Formula & Space group & Theory & Remark & Result \\
\hline
CrRh$_{4}$ & I4/mmm, no. 139 & HSE06 hybrid DFT & - & lowest optical-branch frequency at the BZ center (negative for an imaginary mode) 104.7 1/cm \\
Cu$_{6}$NiRh & P4/mmm, no. 123 & r2SCAN meta-GGA & - & ρ(300 K) 7.5 μΩ-cm \\
Pt4Pd3In & I4/mmm & r²SCAN+D3(BJ)-ATM+SOC & - & formation energy per atom -0.24 eV per atom \\
HfSSe$_{5}$Sn$_{2}$ & P3m1, no. 156 & mBEEF & doubtful: it includes the strain energy of another functional's geometry & formation energy per atom -0.68 eV per atom \\
S$_{2}$Se$_{4}$Sn$_{2}$Te & C2, no. 5 & r²SCAN+rVV10 & - & lowest optical-branch frequency at the BZ center (negative for an imaginary mode) 59.71 1/cm \\
C$_{2}$GeSi$_{2}$Sn & I$\bar{4}$m2, no. 119 & PET-OMat-S (machine-learned potential) & - & formation energy per atom 0.43 eV per atom \\
In3Ga2AlP6 & Pmm2 & r2SCAN meta-GGA & - & formation energy per atom -0.46 eV per atom \\
AlAsNa$_{3}$P & C2/m, no. 12 & DFT (PBEsol) & - & bulk modulus K 25 GPa \\
K$_{2}$PdPt$_{2}$Te$_{4}$ & Fmmm, no. 69 & r²SCAN+rVV10+SOC & - & formation energy per atom -0.61 eV per atom \\
Ge7S5SeTe & R3m & DFT (PBEsol) & - & volumetric mass density 5.036 g/cm³; average nearest-neighbor distance 2.612 angstrom; unit-cell edge length a 3.846 angstrom; c-axis lattice parameter 67.58 angstrom; avg. NN distance at the Ge site (6 neighbors) 2.751 angstrom \\
RuNiSn4 & R-3m & BEEF-vdW & - & DOS within ~0.2 eV of E$_{F}$ 0.575 states/eV per atom \\
CoPPd & P4/nmm, no. 129 & N12 & - & formation energy per atom -0.82 eV per atom \\